First-principles data

## ScGa2AlN4 (space group P-42m)
PBE0 results
calculated band gap: 4.5 eV

## trigonal BeCd2Te3 (space group P3m1, no. 156), at the lattice parameters of BeZn2Te3
PBEsol+D3(BJ) results
calculated band gap: 1.6 eV

## orthorhombic Ba2AlTaO6 (space group Pmmm, no. 47), at the lattice parameters of Pb2AlTaO6
AM05 results
calculated band gap: 0.8 eV

## AuAg2 (space group C2/m)
OFR2 results
calculated band gap: 0.0 eV